First-principles data

r2SCAN run on monoclinic Sr₄GeSeBr₂ (space group #10) finished: strong-absorption edge at α = 10 × 10⁴ cm⁻¹ = 1.495 eV, reflectivity at 589 nm = 22.88 %, refractive index at 589 nm = 2.539, extinction coefficient at 589 nm = 0.803, refractive index at 193 nm = 1.863, extinction coefficient at 193 nm = 0.984
EV93 run on tetragonal Pb₂Zn₂SeTe₃ (space group #115), pressure: 3 GPa (remark: doubtful: so small a gap may close between the k-points) finished: strong-absorption edge at α = 10 × 10⁴ cm⁻¹ = 1.875 eV, reflectivity at 589 nm = 38.30 %, refractive index at 589 nm = 3.969, extinction coefficient at 589 nm = 1.020, refractive index at 193 nm = 1.465, extinction coefficient at 193 nm = 1.811
HSE06 run on orthorhombic NaCuSe (space group #67), under biaxial strain of -1% in the (001) plane finished: strong-absorption edge at α = 10 × 10⁴ cm⁻¹ = 4.015 eV, reflectivity at 589 nm = 15.34 %, refractive index at 589 nm = 2.288, extinction coefficient at 589 nm = 0.000, refractive index at 193 nm = 1.964, extinction coefficient at 193 nm = 1.529
mBJ run on SrAg2SnS3Se (space group P21) finished: strong-absorption edge at α = 10 × 10⁴ cm⁻¹ = 2.977 eV, reflectivity at 589 nm = 22.07 %, refractive index at 589 nm = 2.768, extinction coefficient at 589 nm = 0.100, refractive index at 193 nm = 2.247, extinction coefficient at 193 nm = 1.672
r2SCAN run on monoclinic Au₂HfSSe₂ (space group #12) finished: strong-absorption edge at α = 10 × 10⁴ cm⁻¹ = 1.648 eV, reflectivity at 589 nm = 35.36 %, refractive index at 589 nm = 3.740, extinction coefficient at 589 nm = 0.822, refractive index at 193 nm = 1.948, extinction coefficient at 193 nm = 1.630
SOGGA run on tetragonal MgCu₂GeSe₄ (space group #82) finished: strong-absorption edge at α = 10 × 10⁴ cm⁻¹ = 1.220 eV, reflectivity at 589 nm = 25.72 %, refractive index at 589 nm = 2.750, extinction coefficient at 589 nm = 0.863, refractive index at 193 nm = 2.140, extinction coefficient at 193 nm = 2.181
CAM-B3LYP run on orthorhombic CaZrO₃, uniaxially strained by -1.6% along [010] finished: strong-absorption edge at α = 10 × 10⁴ cm⁻¹ = 9.157 eV, reflectivity at 589 nm = 8.282 %, refractive index at 589 nm = 1.808, extinction coefficient at 589 nm = 0.000, refractive index at 193 nm = 1.980, extinction coefficient at 193 nm = 0.000 [experiment: unstrained CaZrO3 (orthorhombic perovskite, Pnma): refractive index 2.05 (at 589 nm, least principal value)]
HSE06 run on hexagonal SrNiO3 (space group P63/mmc) finished: strong-absorption edge at α = 10 × 10⁴ cm⁻¹ = 3.491 eV, refractive index at 589 nm = 2.510, extinction coefficient at 193 nm = 1.275